[DFT-r2SCAN] CuSrLi3N2 (Imma): heat of formation = -0.49 eV per atom
[DFT-r2SCAN] LiBeP (P4/nmm): heat of formation = -0.67 eV per atom
[DFT-r2SCAN] Nb3Hf (Immm): heat of formation = 0.04 eV per atom
[DFT-r2SCAN] Ga4V2Sc (I4/mmm): heat of formation = -0.51 eV per atom
[DFT-r2SCAN] CoFe2B2 (P4/mbm): heat of formation = -0.23 eV per atom
[DFT-r2SCAN] GaNiTa4 (P4/nbm): heat of formation = -0.27 eV per atom
[HSEsol] BiAsTeSe2 (R3m): heat of formation = -0.21 eV per atom
[DFT-r2SCAN] Nb4LaO6 (P4/mmm): heat of formation = -2.64 eV per atom
[DFT-r2SCAN] Ti3SiN (Cmcm): heat of formation = -1.29 eV per atom
[DFT-r2SCAN] gamma′-Ni3Al (Pm-3m): heat of formation = -0.42 eV per atom; vs experimental value: formation enthalpy -153 kJ/mol (298 K, Knudsen effusion mass spectrometry)
[DFT-HSE06] alpha-FeBiO3: heat of formation = -1.42 eV per atom
[r2SCAN+U] VTi2O4 (C2/c): heat of formation = -2.83 eV per atom